First-principles data

According to LDA, TiNiCo$_{6}$ (Fm-3m) (remark: doubtful: it includes the strain energy of another functional's geometry) has a mixing energy relative to TiCo$_{3}$ and NiCo$_{3}$ in the Pm-3m structure of 66.64 meV per atom.